DFT results

RuAl in Pm-3m, randomly placed Nb atoms on Al sites, 11.8 per 100 lattice sites, or 24% of the Al sites; DFT (PBEsol); root mean square deviation (RMSD) of atomic positions from the lattice sites: 0.05 Å; ε₁,max over all cells, relative to the perfect crystal at equal volume, ±2 points: 0.1 %